Calculated properties

When barium uranium oxide (BaU$_{2}$O$_{7}$) [I4$_{1}$/amd] is calculated with r2SCAN + SOC (remark: The holes are so heavy that they may hop rather than move in bands, which the calculation assumes), the a-axis electrical conductivity per relaxation time σ/τ of the undoped material at 900 K is 5.3e-05 ×10¹⁸ per Ω m s and the c-axis electrical conductivity per relaxation time σ/τ of the undoped material at 900 K is 7.5e-06 ×10¹⁸ per Ω m s. We ran r2SCAN + SOC on 3R-CuInO$_{2}$ (remark: The undoped crystal's own electrons and holes change the coefficient by 10 μV/K or more up to 10¹⁹ per cm³ at 600 K and up to 10²⁰ at 900 K, and the second set's often at heavier doping and lower temperature too. Those values, of which some even have their sign reversed, hang on the gap, and on giving electrons and holes the same relaxation time. r2SCAN usually makes a gap too narrow. HSE06 gives these bands a gap of 1.68 eV) and found that its undoped electrical conductivity over relaxation time at 600 K is 0.025 ×10¹⁸ per Ω m s and its undoped electrical conductivity over relaxation time at 900 K is 0.35 ×10¹⁸ per Ω m s. We ran r2SCAN + SOC on indium tin telluride (In$_{2}$SnTe) [I-42d] (remark: The undoped crystal's own electrons and holes change the coefficient by 10 μV/K or more up to 10¹⁹ per cm³ at 300 K, up to 10¹⁹ at 600 K and up to 10²⁰ at 900 K, and the second set's often at heavier doping and lower temperature too. Those values, of which some even have their sign reversed, hang on the gap, and on giving electrons and holes the same relaxation time. r2SCAN usually makes a gap too narrow. HSE06 gives these bands a gap of 0.19 eV) and found that its a-axis electrical conductivity per relaxation time σ/τ of the undoped material at 300 K is 0.37 ×10¹⁸ per Ω m s, its a-axis electrical conductivity per relaxation time σ/τ of the undoped material at 600 K is 0.96 ×10¹⁸ per Ω m s, its a-axis electrical conductivity per relaxation time σ/τ of the undoped material at 900 K is 1.9 ×10¹⁸ per Ω m s, its c-axis electrical conductivity per relaxation time σ/τ of the undoped material at 300 K is 0.39 ×10¹⁸ per Ω m s, its c-axis electrical conductivity per relaxation time σ/τ of the undoped material at 600 K is 1.0 ×10¹⁸ per Ω m s and its c-axis electrical conductivity per relaxation time σ/τ of the undoped material at 900 K is 2.0 ×10¹⁸ per Ω m s. We ran r2SCAN + SOC on intermetallic Sr$_{2}$MgBi$_{2}$ [Cmc2$_{1}$] (remark: The undoped crystal's own electrons and holes change the coefficient by 10 μV/K or more up to 10¹⁸ per cm³ at 600 K and up to 10¹⁹ at 900 K, and the second set's often at heavier doping and lower temperature too. Those values hang on the gap, and on giving electrons and holes the same relaxation time. r2SCAN usually makes a gap too narrow. HSE06 gives these bands a gap of 0.47 eV) and found that its c-axis electrical conductivity per relaxation time σ/τ of the undoped material at 300 K is 3e-05 ×10¹⁸ per Ω m s, its c-axis electrical conductivity per relaxation time σ/τ of the undoped material at 600 K is 0.016 ×10¹⁸ per Ω m s and its c-axis electrical conductivity per relaxation time σ/τ of the undoped material at 900 K is 0.16 ×10¹⁸ per Ω m s.